First-principles data

| Compound | System | Method | Remark | Result |
|---|---|---|---|---|
| gaseous PtBr(CO)2 | name: bromodicarbonylplatinum | binary-encounter-Bethe (BEB) theory on G0W0 levels//ωB97X-D3(BJ) | not checked against measurements | peak total electron-impact ionization cross section 16.5 Å²; electron energy at the peak of the ionization cross section 76 eV |
| gaseous TiCl(OMe)2 | name: chlorodimethoxotitanium | binary-encounter-Bethe (BEB) theory on G0W0 levels//ωB97X-D3(BJ) | not checked against measurements | peak total electron-impact ionization cross section 16.9 Å²; electron energy at the peak of the ionization cross section 79 eV |
| gaseous SiF3(NCO) | name: trifluoro(isocyanato)silane | binary-encounter-Bethe (BEB) theory on G0W0 levels//ωB97X-D3(BJ) | this method missed its lab check | peak total electron-impact ionization cross section 9.68 Å² |
| gaseous BFCl | name: chlorofluoroboron | binary-encounter-Bethe (BEB) theory on Hartree-Fock orbitals with an ωB97M-V threshold | this method missed its lab check | peak total electron-impact ionization cross section 5.54 Å² |
| gaseous AlMe3(C2H4) | name: (ethylene)trimethylaluminium | binary-encounter-Bethe (BEB) theory on Hartree-Fock orbitals with an ωB97M-V threshold | this method missed its lab check | peak total electron-impact ionization cross section 17.7 Å² |
| gaseous ReO(OH) | name: hydroxooxorhenium | binary-encounter-Bethe (BEB) theory on G0W0 levels//ωB97X-D3(BJ) | not checked against measurements | peak total electron-impact ionization cross section 9.31 Å²; electron energy at the peak of the ionization cross section 78 eV |
| gaseous SbEt3 | name: triethylantimony | binary-encounter-Bethe (BEB) theory on Hartree-Fock orbitals with an ωB97M-V threshold | this method missed its lab check | peak total electron-impact ionization cross section 21.5 Å² |
| gaseous ZnEt2(thf) | name: diethyl(tetrahydrofuran)zinc | binary-encounter-Bethe (BEB) theory on G0W0 levels//ωB97X-D3(BJ) | this method missed its lab check | peak total electron-impact ionization cross section 28.1 Å² |
| gaseous SnBr2 | name: tin dibromide | binary-encounter-Bethe (BEB) theory on Hartree-Fock orbitals with an ωB97M-V threshold | this method missed its lab check | peak total electron-impact ionization cross section 12.2 Å² |
| gaseous SiBr(OMe) | name: bromo(methoxo)silicon | binary-encounter-Bethe (BEB) theory on Hartree-Fock orbitals with an ωB97M-V threshold | this method missed its lab check | peak total electron-impact ionization cross section 11.2 Å² |
| gaseous MgCp(SiH3) | name: (cyclopentadienyl)(silyl)magnesium | binary-encounter-Bethe (BEB) theory on Hartree-Fock orbitals with an ωB97M-V threshold | this method missed its lab check | peak total electron-impact ionization cross section 18.0 Å² |
| gaseous Ge(OEt) | name: ethoxogermanium | binary-encounter-Bethe (BEB) theory on G0W0 levels//ωB97X-D3(BJ) | this method missed its lab check | peak total electron-impact ionization cross section 11.6 Å² |
| gaseous BCl2(NMe2) | name: dichloro(dimethylamino)borane | binary-encounter-Bethe (BEB) theory on G0W0 levels//ωB97X-D3(BJ) | this method missed its lab check | peak total electron-impact ionization cross section 16.6 Å² |
| gaseous Te(SH) | name: (sulfanyl)tellurium | binary-encounter-Bethe (BEB) theory on G0W0 levels//ωB97X-D3(BJ) | this method missed its lab check | peak total electron-impact ionization cross section 10.2 Å² |
| gaseous InMe(NH2)2 | name: diamido(methyl)indium | binary-encounter-Bethe (BEB) theory on Hartree-Fock orbitals with an ωB97M-V threshold | this method missed its lab check | peak total electron-impact ionization cross section 12.3 Å² |
| gaseous InBr3(C2H4) | name: tribromo(ethylene)indium | binary-encounter-Bethe (BEB) theory on G0W0 levels//ωB97X-D3(BJ) | this method missed its lab check | peak total electron-impact ionization cross section 21.9 Å² |
| gaseous WO2H2 | name: dihydridodioxotungsten | binary-encounter-Bethe (BEB) theory on G0W0 levels//ωB97X-D3(BJ) | not checked against measurements | peak total electron-impact ionization cross section 8.29 Å²; electron energy at the peak of the ionization cross section 86 eV |
| gaseous WCl5(SMe) | name: pentachloro(methanethiolato)tungsten | binary-encounter-Bethe (BEB) theory on G0W0 levels//ωB97X-D3(BJ) | not checked against measurements | peak total electron-impact ionization cross section 29.6 Å²; electron energy at the peak of the ionization cross section 67 eV |
| gaseous BMe2(SiMe3) | name: dimethyl(trimethylsilyl)borane | binary-encounter-Bethe (BEB) theory on G0W0 levels//ωB97X-D3(BJ) | this method missed its lab check | peak total electron-impact ionization cross section 22.3 Å² |
| gaseous WF5(OSiMe3) | name: pentafluoro(trimethylsiloxo)tungsten | binary-encounter-Bethe (BEB) theory on G0W0 levels//ωB97X-D3(BJ) | not checked against measurements | peak total electron-impact ionization cross section 22.8 Å²; electron energy at the peak of the ionization cross section 94 eV |
| gaseous TeOBr | name: bromooxotellurium | binary-encounter-Bethe (BEB) theory on G0W0 levels//ωB97X-D3(BJ) | this method missed its lab check | peak total electron-impact ionization cross section 10.5 Å² |
| gaseous TaS | name: tantalum monosulfide | binary-encounter-Bethe (BEB) theory on G0W0 levels//ωB97X-D3(BJ) | not checked against measurements; a ground state's spin is unsure | peak total electron-impact ionization cross section 10.9 Å²; electron energy at the peak of the ionization cross section 52 eV |
| gaseous Ge(OAc)2 | name: bis(acetato)germanium | binary-encounter-Bethe (BEB) theory on G0W0 levels//ωB97X-D3(BJ) | this method missed its lab check | peak total electron-impact ionization cross section 18.8 Å² |
| gaseous MoHF4 | name: tetrafluorohydridomolybdenum | binary-encounter-Bethe (BEB) theory on G0W0 levels//ωB97X-D3(BJ) | not checked against measurements | peak total electron-impact ionization cross section 9.38 Å²; electron energy at the peak of the ionization cross section 110 eV |